formula, space group, theory, remark, energy relative to the Pmmm structure [meV/atom]
tetragonal Al1 Hf2 Zn1, P4/mmm, HISS+SOC, doubtful: it includes the strain energy of another functional's geometry, 5.15